DFT results

Within r2SCAN meta-GGA, an O atom (bonded to 1 Ga and 3 Zn at 1.86 to 2.22 Å) in a-GaZnO (Ga:Zn = 1:1) (quenched structure 3, no defects) (remark: such values missed their lab check; a learned potential made the glass) is found to have a C_Q (e²qQ/h) of ¹⁷O of 3.54 MHz and an electric field gradient asymmetry parameter of 0.51.
An O atom (bonded to 2 Ga and 1 Zn; 2.97 Å from the defect) at interstitial H (charge -1; as H on metal; nearest metals Ga at 1.6 Å, Ga at 2.1 Å, Ga at 2.5 Å, Ga at 3.0 Å and Ga at 3.7 Å) in amorphous Ga-Zn oxide (Ga:Zn = 5:1) was studied in LAK on r2SCAN geometries (remark: such values missed their lab check; a learned potential made the glass; usually not the lowest form at this charge; includes a lasting rearrangement of the glass), where its C_Q (e²qQ/h) of ¹⁷O equals 4.50 MHz.
Within r2SCAN meta-GGA, an O atom (bonded to 2 In, 1 Ga and 1 Zn; 3.83 Å from the defect) at interstitial H (charge -1; as H on metal; nearest metals Zn at 1.6 Å, In at 1.9 Å, Zn at 2.4 Å, Zn at 2.5 Å and Ga at 2.9 Å) in amorphous indium gallium zinc oxide with an atomic ratio of In:Ga:Zn = 2:1:3 (remark: such values missed their lab check; a learned potential made the glass; usually not the lowest form at this charge) is found to have a C_Q (e²qQ/h) of ¹⁷O of 3.48 MHz and an electric field gradient asymmetry parameter of 0.55.
Within HSE06 on r2SCAN geometries, an O atom (bonded to 4 In and 1 Zn; to 3 In and 1 Zn without the defect; 3.10 Å from the defect) at an O vacancy holding two H (charge +2; as one H on metal and a hydroxyl; the missing O was bonded to 4 In; nearest metals In at 2.1 Å, In at 2.3 Å, In at 2.3 Å, In at 2.6 Å and Ga at 3.5 Å) in amorphous indium gallium zinc oxide with an atomic ratio of In:Ga:Zn = 3:1:2 (remark: such values missed their lab check; a learned potential made the glass) is found to have a C_Q (e²qQ/h) of ¹⁷O of 2.13 MHz.
An O atom (bonded to 3 Ga; 3.90 Å from the defect) at interstitial H (charge -1; as a hydroxyl; nearest metals Ga at 2.3 Å, Ga at 2.5 Å, Ga at 2.7 Å, Ga at 2.8 Å and Ga at 3.0 Å) in Ga₂O₃ with an amorphous structure was studied in LAK on r2SCAN geometries (remark: such values missed their lab check; a learned potential made the glass; metals trap two of the electrons; includes a lasting rearrangement of the glass), where its C_Q (e²qQ/h) of ¹⁷O equals 5.23 MHz.
An O atom (bonded to 1 In, 1 Ga and 2 Zn; 3.05 Å from the defect) at an O vacancy (charge +2; the missing O was bonded to 1 In and 2 Ga; nearest metals In at 2.2 Å, Ga at 2.4 Å, Ga at 2.8 Å, Ga at 2.9 Å and Zn at 3.0 Å) in amorphous indium gallium zinc oxide with an atomic ratio of In:Ga:Zn = 1:3:2 was studied in LAK on r2SCAN geometries (remark: such values missed their lab check; a learned potential made the glass), where its C_Q (e²qQ/h) of ¹⁷O equals 1.91 MHz.
Within LAK on r2SCAN geometries, an O atom (bonded to 1 In, 1 Ga and 1 Zn; 3.15 Å from the defect) at an O vacancy holding one H (charge +1; as H on metal; the missing O was bonded to 2 In and 1 Ga; nearest metals Ga at 1.7 Å, In at 2.2 Å, In at 2.3 Å, Ga at 3.0 Å and Zn at 3.1 Å) in low-density amorphous structure of InGaZnO₄ at 4.75 grams per cubic centimetre (remark: such values missed their lab check; a learned potential made the glass) is found to have a C_Q (e²qQ/h) of ¹⁷O of 5.22 MHz.
An O atom (bonded to 3 In; 3.85 Å from the defect) at an O vacancy (charge 0; the missing O was bonded to 3 In; nearest metals In at 1.9 Å, In at 2.0 Å, In at 2.3 Å, In at 2.5 Å and In at 3.4 Å) in In₂O₃ with an amorphous structure was studied in LAK on r2SCAN geometries (remark: such values missed their lab check; a learned potential made the glass; it may ionize in a larger cell; includes a lasting rearrangement of the glass), where its C_Q (e²qQ/h) of ¹⁷O equals 3.54 MHz.
An O atom (of a hydroxyl; neighbours In at 2.22 Å (which has 6 O), In at 2.23 Å (6 O); H at 0.968 Å; 0.97 Å from the defect) at interstitial H (charge -1; as a hydroxyl; nearest metals In at 2.5 Å, In at 2.6 Å, In at 2.8 Å, In at 2.9 Å and In at 3.3 Å) in a-InZnO (In:Zn = 1:2) was studied in LAK on r2SCAN geometries (remark: such values missed their lab check; a learned potential made the glass; metals trap two of the electrons, and in HSE06 such forms are almost never as stable as charge +1; includes a lasting rearrangement of the glass), where its C_Q (e²qQ/h) of ¹⁷O equals -7.45 MHz and its electric field gradient asymmetry parameter equals 0.22.
An O atom (bonded to 2 In and 1 Zn; to 3 In and 1 Zn without the defect; 2.70 Å from the defect) at an O vacancy (charge +2; the missing O was bonded to 2 In and 2 Zn; nearest metals Zn at 2.1 Å, In at 2.2 Å, In at 2.3 Å, Zn at 2.4 Å and Zn at 3.2 Å) in amorphous indium gallium zinc oxide with an atomic ratio of In:Ga:Zn = 5:1:6 was studied in r2SCAN meta-GGA (remark: such values missed their lab check; a learned potential made the glass), where its C_Q (e²qQ/h) of ¹⁷O equals 4.32 MHz and its electric field gradient asymmetry parameter equals 0.34.
An O atom (bonded to 2 In and 1 Ga; 2.64 Å from the defect) at an O vacancy holding one H (charge -1; as H on metal; the missing O was bonded to 3 In and 1 Ga; nearest metals Ga at 1.5 Å, In at 2.4 Å, In at 2.4 Å, In at 2.5 Å and Ga at 3.6 Å) in a-InGaO (In:Ga = 1:1) was studied in r2SCAN meta-GGA (remark: such values missed their lab check; a learned potential made the glass; it may ionize in a larger cell; metals trap two of the electrons, and in HSE06 such forms are almost never as stable as charge +1), where its C_Q (e²qQ/h) of ¹⁷O equals 5.01 MHz and its electric field gradient asymmetry parameter equals 0.30.
Within LAK on r2SCAN geometries, an O atom (bonded to 1 In, 1 Ga and 1 Zn; 3.45 Å from the defect) at an O vacancy holding two H (charge +2; as one H on metal and a hydroxyl; the missing O was bonded to 1 In, 1 Ga and 1 Zn; nearest metals Ga at 2.1 Å, Zn at 2.2 Å, In at 2.7 Å, Ga at 2.8 Å and Zn at 3.1 Å) in amorphous indium gallium zinc oxide with an atomic ratio of In:Ga:Zn = 1:4:1 (remark: such values missed their lab check; a learned potential made the glass) is found to have a C_Q (e²qQ/h) of ¹⁷O of 5.11 MHz.
Within r2SCAN meta-GGA, an O atom (bonded to 1 In and 2 Ga at 1.87 to 2.16 Å) in amorphous indium gallium zinc oxide with an atomic ratio of In:Ga:Zn = 3:2:1 (quenched structure 3, no defects) (remark: such values missed their lab check; a learned potential made the glass) is found to have a C_Q (e²qQ/h) of ¹⁷O of 5.36 MHz and an electric field gradient asymmetry parameter of 0.44.
Within HSE06 on r2SCAN geometries, an O atom (neighbours Ga at 1.94 Å (which has 6 O), In at 2.19 Å (5 O), In at 2.22 Å (6 O), In at 2.27 Å (6 O); 2.46 Å from the defect) at interstitial H (charge -1; as H on metal; nearest metals In at 1.7 Å, In at 2.3 Å, Ga at 3.0 Å, In at 3.1 Å and Ga at 3.1 Å) in amorphous In-Ga oxide (In:Ga = 1:2) (remark: such values missed their lab check; a learned potential made the glass; usually not the lowest form at this charge) is found to have a C_Q (e²qQ/h) of ¹⁷O of -2.76 MHz and an electric field gradient asymmetry parameter of 0.34.
Within HSE06 on r2SCAN geometries, an O atom (bonded to 4 In at 2.09 to 2.36 Å) in a-InGaO (In:Ga = 3:1) (quenched structure 8, no defects) (remark: such values missed their lab check; a learned potential made the glass) is found to have a C_Q (e²qQ/h) of ¹⁷O of -2.49 MHz.
An O atom (bonded to 3 In and 1 Ga at 1.98 to 2.14 Å) in a-InGaO (In:Ga = 2:1) (quenched structure 8, no defects) was studied in HSE06 on r2SCAN geometries (remark: such values missed their lab check; a learned potential made the glass), where its C_Q (e²qQ/h) of ¹⁷O equals 1.79 MHz.
Within LAK on r2SCAN geometries, an O atom (bonded to 3 Ga; 1.93 Å from the defect) at an O vacancy (charge 0; the missing O was bonded to 2 In and 2 Ga; nearest metals Ga at 1.0 Å, Ga at 2.2 Å, In at 2.2 Å, In at 2.8 Å and Ga at 3.2 Å) in amorphous In-Ga oxide (In:Ga = 1:5) (remark: such values missed their lab check; a learned potential made the glass) is found to have a C_Q (e²qQ/h) of ¹⁷O of 5.49 MHz.
An O atom (bonded to 4 In; 2.77 Å from the defect) at an O vacancy holding two H (charge 0; as two H on metals; the missing O was bonded to 2 In and 1 Ga; nearest metals In at 1.8 Å, In at 2.1 Å, Ga at 2.9 Å, In at 3.2 Å and In at 3.5 Å) in amorphous indium gallium zinc oxide with an atomic ratio of In:Ga:Zn = 10:1:1 was studied in r2SCAN meta-GGA (remark: such values missed their lab check; a learned potential made the glass), where its C_Q (e²qQ/h) of ¹⁷O equals -2.46 MHz and its electric field gradient asymmetry parameter equals 0.14.
An O atom (bonded to 2 Ga and 1 Zn; 3.39 Å from the defect) at an O vacancy holding one H (charge -1; as H on metal; the missing O was bonded to 3 Ga; nearest metals Ga at 1.2 Å, Ga at 1.8 Å, Ga at 2.8 Å, Ga at 2.9 Å and Zn at 3.5 Å) in a-GaZnO (Ga:Zn = 2:1) was studied in HSE06 on r2SCAN geometries (remark: such values missed their lab check; a learned potential made the glass; metals trap two of the electrons), where its C_Q (e²qQ/h) of ¹⁷O equals 5.71 MHz.
An O atom (bonded to 1 In, 1 Ga and 1 Zn; 2.56 Å from the defect) at interstitial H (charge +1; as a hydroxyl; nearest metals Zn at 2.5 Å, Ga at 2.6 Å, In at 2.6 Å, In at 2.7 Å and In at 2.7 Å) in amorphous indium gallium zinc oxide with an atomic ratio of In:Ga:Zn = 2:3:1 was studied in HSE06 on r2SCAN geometries (remark: such values missed their lab check; a learned potential made the glass), where its C_Q (e²qQ/h) of ¹⁷O equals 5.45 MHz.
Within HSE06 on r2SCAN geometries, an O atom (bonded to 2 In and 2 Ga; to 2 In and 1 Ga without the defect; 3.38 Å from the defect) at interstitial H (charge -1; as a hydroxyl; nearest metals Ga at 2.5 Å, In at 2.7 Å, Ga at 2.7 Å, In at 2.9 Å and Ga at 3.1 Å) in amorphous In-Ga-Zn oxide (In:Ga:Zn = 3:1:1) (remark: such values missed their lab check; a learned potential made the glass; it may ionize in a larger cell; metals trap two of the electrons, and in HSE06 such forms are almost never as stable as charge +1; includes a lasting rearrangement of the glass; the sign means little, as η is near 1) is found to have a C_Q (e²qQ/h) of ¹⁷O of 3.29 MHz.
Within HSE06 on r2SCAN geometries, an O atom (bonded to 2 In and 2 Zn at 1.92 to 2.27 Å) (the higher in coupling of 2 such) in a-InZnO (In:Zn = 1:1) (quenched structure 7, no defects) (remark: such values missed their lab check; a learned potential made the glass) is found to have a C_Q (e²qQ/h) of ¹⁷O of 2.16 MHz.
Within LAK on r2SCAN geometries, an O atom (bonded to 2 In and 2 Zn; 2.75 Å from the defect) at an O vacancy with one H 3.4 Å away (charge -1; as H on metal; the missing O was bonded to 3 In and 1 Zn; the metals nearest to the vacant site are In at 1.7 Å, Zn at 2.0 Å, Zn at 2.2 Å, Zn at 2.7 Å and Zn at 3.0 Å) in a-InZnO (In:Zn = 1:3) (remark: such values missed their lab check; a learned potential made the glass; it may ionize in a larger cell; metals trap two of the electrons, and in HSE06 such forms are almost never as stable as charge +1; the sign means little, as η is near 1) is found to have a C_Q (e²qQ/h) of ¹⁷O of 1.76 MHz.
An O atom (bonded to 1 In and 3 Zn at 1.92 to 2.17 Å) in a-InZnO (In:Zn = 1:5) (quenched structure 3, no defects) was studied in r2SCAN meta-GGA (remark: such values missed their lab check; a learned potential made the glass), where its C_Q (e²qQ/h) of ¹⁷O equals 2.55 MHz and its electric field gradient asymmetry parameter equals 0.35.